Simulation summary

Calculations on ErOs2Si2 (space group I4/mmm) with PBEsol+SOC yield a magnetization M of 0.5 Bohr magnetons per atom.

With DFT (r2SCAN), we obtain for the (001) surface of NpS2 (space group P4/nmm) (14.9 Å film) a magnetization M of 1.3 Bohr magnetons per atom.